[GGA-PBEsol] Cu-segregated Mo(001)/TiN(001) coincidence interface, Γ = 1/0.79 atoms/nm², 8:9 interface supercell, twisted by 45°, TiN lattice strained -0.7% and -0.7% (remark: the same calculation in r2SCAN missed its lab check; an idealized interface, with no sites tried inside the TiN): change in Griffith work of interfacial separation per solute atom (Rice-Wang, negative if embrittling), solute on the TiN fracture surface = 3.46 eV
[GGA-PBEsol] Ru at the Σ19 (116)[1-10] symmetric tilt grain boundary in bcc Mo, one solute atom per 0.61 nm² (remark: only its sign in r2SCAN was checked against measurements): Rice-Wang change in work of separation per solute atom, solute left in its as-cleaved position (negative if embrittling) = 0.14 eV
[r²SCAN] P on the Ru site at the coincidence interface between RuAl(110) and Ta-terminated TaN(0001) in the WC structure, Γ = 1/1.51 atoms/nm², 6:10 interface supercell, twisted by 24.7°, TaN lattice strained 1.6% and -0.5% (remark: this method missed its lab check; an idealized interface, with no sites tried inside the TaN; a lower, rearranged form isn't counted; its electronic state is unsure; the host has moments that may be an artifact; the conductor would break within itself first): change in Griffith work of interfacial separation per solute atom (Rice-Wang, negative if embrittling), solute on the RuAl fracture surface = -1.27 eV, solute-induced change in the work of separation per unit area, with the solute left on the RuAl fracture surface = -0.13 J/m²
[r²SCAN] P at the Cu Σ3 (112)[1-10] symmetric tilt GB (fcc), one impurity atom per 0.63 nm² (remark: only its sign was checked against measurements): Rice-Wang change in work of separation per solute atom, solute left in its as-cleaved position (negative if embrittling) = -0.58 eV, work of separation with solute minus that without, per area (solute not moved to another surface site after cleavage) = -0.15 J/m²